formula & space group & system & method & remark & ΔHf [eV per atom] & experiment \\
\hline
Cr2GaC MAX phase & - & - & BLYP & - & -0.11 & - \\
Cu3Ag & #139 & - & r2SCAN & - & 0.10 & - \\
Ti6C3N & #5 & - & PBEsol & - & -1.05 & - \\
ZnMoCl6 & #148 & - & PBEsol & - & -0.92 & - \\
FeAs & #109 & - & RPA@PBEsol & doubtful: it includes the strain energy of another functional's geometry & 0.02 & FeAs (westerveldite, Pnma): formation enthalpy = -43.51 kJ/mol (298.15 K) \\
BAl2P2As & P3m1 & - & TPSS & doubtful: it includes the strain energy of another functional's geometry & -0.30 & - \\
Na2SnCl4I2 & #139 & - & WC & doubtful: it includes the strain energy of another functional's geometry & -1.20 & - \\
Mg2SnHg2Te5 & #160 & - & OFR2 & doubtful: it includes the strain energy of another functional's geometry & -0.42 & - \\
NbAuGa & #194 & - & r2SCAN & - & -0.22 & - \\
ordered SrTe0.25Se0.75 & #123 & - & r2SCAN & - & -2.27 & - \\
TaPtSi & #216 & - & r2SCAN & - & -0.36 & - \\
Hf6GaN & #148 & - & HSE06 & doubtful: it includes the strain energy of another functional's geometry & -0.57 & - \\
tetragonal Mg2TiO4 & - & - & SevenNet-l3i5 (machine-learned potential) & - & -2.89 & Mg2TiO4 (Fd-3m): formation enthalpy = -2164 kJ/mol (298 K) \\
Ag2Mn2TiSe6 & #162 & - & MACE-MPA-0 (machine-learned potential) & - & -0.50 & - \\
YAlN2 & C2/m & - & PBEsol & - & -1.39 & - \\
NbMoSi2C4 & P3m1 & P3m1 order with 30% unlike pairs & r2SCAN & - & 0.08 & - \\
MgRhCo2C & #123 & - & r2SCAN & doubtful & -0.11 & - \\
RbKGe2H6 & #6 & - & r2SCAN & - & -0.18 & - \\
Zr3S2Te2Se2 & P1 & P1 order with 53% unlike pairs & LDA & doubtful: it includes the strain energy of another functional's geometry & -1.35 & - \\
Sn2Te5 & #12 & - & PBEsol & - & -0.09 & - \\
Ca2ScO3F & #129 & - & LAK & doubtful: it includes the strain energy of another functional's geometry & -3.57 & - \\
chalcopyrite ZnSiP2 & - & - & HSE06 & doubtful: it includes the strain energy of another functional's geometry & -0.38 & formation enthalpy = -123.9 kJ/mol, or -0.321 eV/atom \\
K2Ag & P6/mmm & - & r2SCAN+SOC & - & 0.23 & - \\
In8N4P2SbAs & Cm & - & r2SCAN & - & 0.03 & - \\